Calculated properties

BiSbOS2 (P21/m)
functional: r²SCAN+rVV10
V/N: 21.1 Å³/atom

CdBeSi2O6 (C222)
functional: r2SCAN
formation energy per atom: -2.62 eV atom⁻¹